α-cristobalite SiO2(101) with 4.9 single silanols per nm², reaction Si-O-H* + Ti(OMe)4 → Si-O-Ti(OMe)3* + MeOH (next cycle's ligand exchange; following O-H* + SiCl4 → O-SiCl3* + HCl and then O-SiCl3* + H2O → O-SiCl2(OH)* + HCl and then O-SiCl2(OH)* + H2O → O-SiCl(OH)2* + HCl and then O-SiCl(OH)2* + H2O → O-Si(OH)3* + HCl; the grafted Si is bonded to one O of the surface), 1.63 nm² cell by RPBE//r2SCAN+rVV10 (remark: not checked against measurements) -> reactant adsorption energy (negative if bound) 0.13 eV, overall reaction energy ΔE (isolated reactants → isolated products) 0.18 eV, overall reaction energy at the most favourable site found (isolated reactants → isolated products) 0.41 eV, energy of the adsorbed products relative to the separated reactants, prior to desorption 0.14 eV, gaseous product desorption energy 0.04 eV